{"formula": "C atom occupying a grain-boundary interstice in hcp Ru, asymmetric 70° boundary, (10 -6 -4 1)/(8 -6 -2 -9)", "case": "site ranked 29 of 94 from the most stable by a learned potential, 0.99 solute atoms per nm²", "xc": "r2SCAN meta-GGA", "shortest C-Ru distance [Å]": 1.95, "Bader charge of the C solute [e]": -0.79, "Voronoi volume of the C solute [Å³]": 9.9}